Simulation summary

With r2SCAN+rVV10, we obtain for C<sub>4</sub>H<sub>14</sub>O<sub>6</sub>P<sub>2</sub>Sn (#14) a ΔE(VB1–VB2) of 0.00 eV.
Calculations on thallous triiodide (TlI<sub>3</sub>) (#166) with r2SCAN+rVV10 yield a ΔE(VB1–VB2) of 0.09 eV.
Calculations on Er<sub>3</sub>DyNa<sub>4</sub>Se<sub>8</sub> (#166) with r2SCAN+rVV10 yield a ΔE(VB1–VB2) of 0.00 eV.
With r2SCAN+rVV10, we obtain for In<sub>2</sub>ZnPo<sub>4</sub> (#82) a ΔE(VB1–VB2) of 0.00 eV.